First-principles data

- boron interstitial close to the amorphous Al2O3/amorphous InGaZn4O7 interface, z = 1.2 Å into a-InGaZn4O7 (z = 0 at interface 1), nearest bonded atoms 3 O at q = +3 and 3 O at q = +1: DFT-HSE06 (remark: one site in one model; one charge is only metastable; the glass itself may hold the carrier; includes a wider rearrangement of the stack; not converged with the cell's size; its depth differs with its charge; this method missed its lab check) +3/+1 CTL referenced to the VBM of amorphous InGaZn4O7 3.23 eV, E_CBM(a-InGaZn4O7) − ε(+3/+1) -0.76 eV, +3/+1 CTL referenced to the VBM of amorphous Al2O3 3.05 eV, E_CBM(a-Al2O3) − ε(+3/+1) 2.39 eV
- a regular O atom (as a self-trapping site) near the interface of amorphous HfO2 on amorphous InGaZn4O7, 3.6 Å into the amorphous HfO2 from interface 2, at a site bonded to 3 Hf: DFT-HSE06 (remark: one site in one model; this method missed its lab check) +1/0 CTL referenced to the VBM of amorphous InGaZn4O7 1.01 eV, E_CBM(a-InGaZn4O7) − ε(+1/0) 1.46 eV, +1/0 CTL referenced to the VBM of amorphous HfO2 0.92 eV, E_CBM(a-HfO2) − ε(+1/0) 4.63 eV